Computed values

Crystal & System & Method & Remark & Result \\
\hline
bare Ru(0001) & reaction Hf(NMe2)4 → C8H23HfN4* + H* (by C-H scission; Hf(NMe2)4 = tetrakis(dimethylamido)hafnium) at a full inhibitor layer of diethyl sulfide (bound by Et2S → C2H5S* + C2H5*; 2.5 per nm²), less one molecule per cell,, 1.57 nm² cell, gas at 10 Pa & transition-state theory on rev-vdW-DF2//r2SCAN+rVV10 & not checked against measurements; assumes that the H is carried off; no path to this product was searched; the inhibitors move aside, over an unknown barrier; with estimated vibrations & log10 of net reaction events per site per second at 150 °C, disregarding competing reactions -2.3; log10 of net reaction events per site per second at 250 °C, disregarding competing reactions -3.2; log10 of net reaction events per site per second at 350 °C, disregarding competing reactions -3.7 \\
dehydrated surface of amorphous SiO$_{2}$ bearing strained, exposed Si centers and 1.4 free OH groups per square nanometer & reaction AsH3 → AsH2* + H* (with the H going to the surface's O, opening one of the surface's Si-O bonds), in-plane cell area 1.45 nm², pressure of the gas 10 Pa & transition-state theory on ωB97M-V//r2SCAN+rVV10 & r2SCAN+rVV10 missed its lab check on sticking probabilities; one patch of a glass that a learned potential made; the slab has a lower form & log10 of net reaction events per site per second at 150 °C, disregarding competing reactions -9.6; log10 of net reaction events per site per second at 250 °C, disregarding competing reactions -7.5; log10 of net reaction events per site per second at 350 °C, disregarding competing reactions -6.0; log10 of net reaction events per site per second at 450 °C, disregarding competing reactions -5.0 \\
hydroxylated monoclinic ZrO2(-111), with 4.5 bridging OH per nm² & reaction SiMe2(NMe2)2 → SiMe2(NMe2)* + NMe2* (SiMe2(NMe2)2 = bis(dimethylamino)dimethylsilane), 1.33 nm² cell, gas at 10 Pa & transition-state theory on HSE06-D3(BJ)//r2SCAN+rVV10 & r2SCAN+rVV10 missed its lab check on sticking probabilities; a lower path may exist; includes a rearrangement of the surface; the product can fall back, so it assumes a further step that takes 1 s; with estimated vibrations & log10 of net reaction events per site per second at 150 °C, disregarding competing reactions -7.2; log10 of net reaction events per site per second at 250 °C, disregarding competing reactions -4.4; log10 of net reaction events per site per second at 350 °C, disregarding competing reactions -5.6; log10 of net reaction events per site per second at 450 °C, disregarding competing reactions -7.0 \\
bare TiN(100) slab & reaction [C2H3O2]* + MoO2Cl2 → Cl* + [C2H3O2]MoO2Cl* at a full inhibitor layer of acetic acid (bound by AcOH → C2H3O2* + ½ H2; 5.6 per nm²), in-plane cell area 1.78 nm², pressure of the gas 10 Pa & transition-state theory on optB88-vdW//r2SCAN+rVV10 & not checked against measurements; from a constrained structure, not a true saddle; in the adsorbed product the ligand only bridges to the surface; the adsorbed precursor is ionized, so this holds only at about one per cell; the product can fall back, so it assumes a further step that takes 1 s; with estimated vibrations & log10 of net reaction events per site per second at 250 °C, disregarding competing reactions -15.1; log10 of net reaction events per site per second at 400 °C, disregarding competing reactions -15.1; log10 of net reaction events per site per second at 550 °C, disregarding competing reactions -15.1 \\
amorphous HfO$_{2}$ with 6.7×10¹⁴ OH/cm² & reaction O-H* + Ru(tmm)(CO)3 → O-Ru(CO)3(tmm·H)* (Ru(tmm)(CO)3 = tricarbonyl(trimethylenemethane)ruthenium) at a full inhibitor layer of butylphosphonic acid (bound by BuPO3H2 + OH* → PC4H10O3* + H2O; 3.3 per nm²), in-plane cell area 1.19 nm², pressure of the gas 10 Pa & transition-state theory on optB88-vdW//r2SCAN+rVV10 & not checked against measurements; a higher saddle may lie on the way; from a constrained structure, not a true saddle; one patch of a glass that a learned potential made; the product can fall back, so it assumes a further step that takes 1 s; with estimated vibrations & log10 of net reaction events per site per second at 150 °C, disregarding competing reactions -24.4; log10 of net reaction events per site per second at 250 °C, disregarding competing reactions -20.2; log10 of net reaction events per site per second at 350 °C, disregarding competing reactions -18.5 \\
amorphous TiO2 with 4.1 OH per nm² & reaction O-H* + HfCl4 → O-HfCl3* + HCl at a full inhibitor layer of trimethoxy(propyl)silane (bound by Si(nPr)(OMe)3 + H* → SiC5H13O2* + CH4O; 2.0 per nm²), 1.46 nm² cell, gas at 10 Pa & transition-state theory on optB88-vdW//r2SCAN+rVV10 & not checked against measurements; from a constrained structure, not a true saddle; one patch of a glass that a learned potential made; the rate leaves out the wait in a deeper state, so may be far too fast; the top may be a constrained point on the way into the layer; with estimated vibrations & log10 of net reaction events per site per second at 150 °C, disregarding competing reactions 2.7; log10 of net reaction events per site per second at 250 °C, disregarding competing reactions 3.5; log10 of net reaction events per site per second at 350 °C, disregarding competing reactions 2.8 \\
amorphous Al$_{2}$O$_{3}$ with 7.2×10¹⁴ OH/cm² & reaction O-[C3H9Si]* + MoO2Cl2 → O-MoOCl2(O[C3H9Si])* at a full inhibitor layer of (diethylamino)trimethylsilane (bound by SiMe3(NEt2) + H* → SiC3H9* + C4H11N; 2.7 per nm²), in-plane cell area 1.11 nm², pressure of the gas 10 Pa & transition-state theory on optB88-vdW//r2SCAN+rVV10 & not checked against measurements; one patch of a glass that a learned potential made; the product can fall back, so it assumes a further step that takes 1 s; the slab has a lower form; with estimated vibrations & log10 of net reaction events per site per second at 250 °C, disregarding competing reactions -9.1; log10 of net reaction events per site per second at 400 °C, disregarding competing reactions -10.2; log10 of net reaction events per site per second at 550 °C, disregarding competing reactions -10.9 \\
Mo (110), bare & reaction Ru(tmm)(CO)3 → C7H5O3Ru* + H* (by C-H scission; Ru(tmm)(CO)3 = tricarbonyl(trimethylenemethane)ruthenium) at a full inhibitor layer of butylphosphonic acid (bound by BuPO3H2 → PC4H10O3* + ½ H2; 5.9 per nm²), in-plane cell area 1.54 nm², pressure of the gas 10 Pa & transition-state theory on optB88-vdW//r2SCAN+rVV10 & not checked against measurements; from a constrained structure, not a true saddle; the final products' energy is unknown; with estimated vibrations & log10 of net reaction events per site per second at 150 °C, disregarding competing reactions -120.4; log10 of net reaction events per site per second at 250 °C, disregarding competing reactions -98.0; log10 of net reaction events per site per second at 350 °C, disregarding competing reactions -82.7 \\
Cu$_{2}$O(100) with 5.6 bridging OH/nm² (model of native copper oxide) & reaction [C4H9O3P]H* + Ru(EtCp)2 → [C4H9O3P]Ru(EtCp)* + EtCpH (Ru(EtCp)2 = bis(ethylcyclopentadienyl)ruthenium) at a full inhibitor layer of butylphosphonic acid (bound by BuPO3H2 + OH* → PC4H10O3* + H2O; 5.6 per nm²), less one molecule per cell,, in-plane cell area 1.43 nm², pressure of the gas 10 Pa & transition-state theory on optB88-vdW//r2SCAN+rVV10 & not checked against measurements; from a constrained structure, not a true saddle; the final products' energy is unknown; the reference layer relaxed to a lower form; with estimated vibrations & log10 of net reaction events per site per second at 150 °C, disregarding competing reactions -50.6; log10 of net reaction events per site per second at 250 °C, disregarding competing reactions -41.0; log10 of net reaction events per site per second at 350 °C, disregarding competing reactions -34.5 \\
(2×1)-reconstructed Si$_{0.5}$Ge$_{0.5}$(100) with each dimer atom capped by one Cl & reaction AsH3 → AsH2* + H*, in-plane cell area 1.22 nm², pressure of the gas 10 Pa & transition-state theory on ωB97M-V//r2SCAN+rVV10 & r2SCAN+rVV10 missed its lab check on sticking probabilities; one random arrangement of the alloy; the product can fall back, so it assumes a further step that takes 1 s; with estimated vibrations & log10 of net reaction events per site per second at 150 °C, disregarding competing reactions -18.9; log10 of net reaction events per site per second at 250 °C, disregarding competing reactions -15.1; log10 of net reaction events per site per second at 350 °C, disregarding competing reactions -14.0; log10 of net reaction events per site per second at 450 °C, disregarding competing reactions -13.9 \\
non-crystalline Si$_{3}$N$_{4}$ with 4.3 surface NH$_{2}$ and 4.3 surface NH per square nanometer & reaction Ru(tmm)(CO)3 → Ru(tmm)(CO)2* + CO (Ru(tmm)(CO)3 = tricarbonyl(trimethylenemethane)ruthenium) at a full inhibitor layer of dichlorodimethylsilane (bound by SiMe2Cl2 + H* → SiC2H6Cl* + HCl; 2.6 per nm²), less one molecule per cell,, in-plane cell area 1.16 nm², pressure of the gas 10 Pa & transition-state theory on rev-vdW-DF2//r2SCAN+rVV10 & not checked against measurements; an unconfirmed saddle; its edge-sharing tetrahedra may be unusually reactive; one patch of a glass that a learned potential made; the slab has a lower form; with estimated vibrations & log10 of net reaction events per site per second at 150 °C, disregarding competing reactions -17.1; log10 of net reaction events per site per second at 250 °C, disregarding competing reactions -13.8; log10 of net reaction events per site per second at 350 °C, disregarding competing reactions -11.6 \\
bare W(110) & reaction [S]* + Ta(NMe2)5 → NMe2* + [S]Ta(NMe2)4* (Ta(NMe2)5 = pentakis(dimethylamido)tantalum) at a full inhibitor layer of butanethiol (bound by BuSH → C4H9* + S* + ½ H2; 2.7 per nm²), less one molecule per cell,, 1.48 nm² cell, gas at 10 Pa & transition-state theory on r2SCAN+rVV10 & not checked against measurements; from a constrained structure, not a true saddle; the product can fall back, so it assumes a further step that takes 1 s; the separated products may be too high; with estimated vibrations & log10 of net reaction events per site per second at 150 °C, disregarding competing reactions -16.1; log10 of net reaction events per site per second at 250 °C, disregarding competing reactions -16.5; log10 of net reaction events per site per second at 350 °C, disregarding competing reactions -16.7 \\
native oxide of molybdenum, modeled as amorphous MoO$_{3}$ with 4.1 OH per nm² & reaction O-H* + MoO2Cl2 → O-MoO2Cl* + HCl at a full inhibitor layer of (dimethylamino)trimethylsilane (bound by SiMe3(NMe2) + H* → SiC3H9* + C2H7N; 2.7 per nm²), less one molecule per cell,, in-plane cell area 1.46 nm², pressure of the gas 10 Pa & transition-state theory on ωB97M-V//r2SCAN+rVV10 & not checked against measurements; a structure isn't fully relaxed; from a constrained structure, not a true saddle; one patch of a glass that a learned potential made; with estimated vibrations & log10 of net reaction events per site per second at 250 °C, disregarding competing reactions -0.2; log10 of net reaction events per site per second at 400 °C, disregarding competing reactions -0.4; log10 of net reaction events per site per second at 550 °C, disregarding competing reactions -0.4 \\
amorphous Ta$_{2}$O$_{5}$ with 4.7×10¹⁴ OH/cm² & reaction O-H* + Hf(NMe2)4 → O-Hf(NMe2)3* + HNMe2 (Hf(NMe2)4 = tetrakis(dimethylamido)hafnium) at a full inhibitor layer of ethanol (bound by EtOH + OH* → C2H5O* + H2O; 4.7 per nm²), less one molecule per cell,, in-plane cell area 1.27 nm², pressure of the gas 10 Pa & transition-state theory on optB88-vdW//r2SCAN+rVV10 & not checked against measurements; an upper limit; one patch of a glass that a learned potential made; the slab has a lower form; with estimated vibrations & log10 of net reaction events per site per second at 150 °C, disregarding competing reactions 4.1; log10 of net reaction events per site per second at 250 °C, disregarding competing reactions 4.1; log10 of net reaction events per site per second at 350 °C, disregarding competing reactions 4.0 \\
bare Cu(111) & reaction HfI4 → HfI4* (between the inhibitors) at a full inhibitor layer of acetylacetone (enol) (bound by Hacac → C5H7O2* + ½ H2; 2.7 per nm²), 1.48 nm² cell, gas at 10 Pa & transition-state theory on optB88-vdW//r2SCAN+rVV10 & not checked against measurements; from a constrained structure, not a true saddle; the inhibitors move aside, over an unknown barrier; the top may be a constrained point on the way into the layer; with estimated vibrations & log10 of net reaction events per site per second at 150 °C, disregarding competing reactions 0.5; log10 of net reaction events per site per second at 250 °C, disregarding competing reactions 0.0; log10 of net reaction events per site per second at 350 °C, disregarding competing reactions -0.3 \\
amorphous WO$_{3}$, OH coverage 4.1 nm⁻² (native WOx model) & reaction C4H9S* → C4H8 + S* + H* at a full inhibitor layer of butanethiol (bound by BuSH + OH* → C4H9S* + H2O; 4.1 per nm²), surface cell area 1.46 nm² & transition-state theory on ωB97M-V//r2SCAN+rVV10 & r2SCAN+rVV10 missed its lab check on layers' densities and losses; one patch of a glass that a learned potential made; the loss may only thin the layer & log10 of net reaction events per site per second at 150 °C, disregarding competing reactions -12.2; log10 of net reaction events per site per second at 250 °C, disregarding competing reactions -7.4; log10 of net reaction events per site per second at 350 °C, disregarding competing reactions -4.2; log10 of net reaction events per site per second at 450 °C, disregarding competing reactions -1.8 \\